Simulation summary

Task: estimate the r2SCAN on HSE06 geometries result for S substituting for O next to S substituting for O (S_{O}–S_{O}) in monoclinic hafnium dioxide [P2_1/c, No. 14] (charge +1, spin 1/2, on the O site with 3 Hf at a mean 2.08 Å and the O site with 3 Hf at a mean 2.08 Å, about C1 symmetry, nucleus: O with 4 Hf at 2.17 to 2.24 Å, 2.78 Å from the atom with the most spin) (remark: this charge is never the stable one).
Answer: net unpaired spin inside the atomic Voronoi polyhedron 0.037 electrons